Calculated properties

Q: What does RPBE//r2SCAN+rVV10 give for the removal of one surface atom as ZrBr4(g) on initially bare ZrN(100), after adsorbing 14.3 Br per nm² (0.84 nm² cell) (remark: not checked against measurements; a rebuilt layer, which a real surface needn't reach; an upper bound; its electronic state is in doubt)?
A: The E_removal (easiest site found, any ligands from the surface) is 2.97 eV.

Task: estimate the harmonic transition-state theory on optB88-vdW//rev-vdW-DF2 result for the surface step CHC(O)CCHO* + O* → CC(O)CCHO* + OH* on the (100) face of iridium (remark: the same calculation in rev-vdW-DF2 missed its lab check on barriers).
Answer: log10(k_rev/s⁻¹) at 300 °C, per site at unit coverages 9.8